DFT results

r2SCAN+U gives BaCo<sub>2</sub>(PO<sub>4</sub>)<sub>2</sub> [P-3, No. 147] an electron mass (in the ab plane) of 6.0 m_e. r2SCAN gives La<sub>6</sub>FeTe<sub>2</sub> [P-62m, No. 189] a Curie Weiss temperature of 292 K.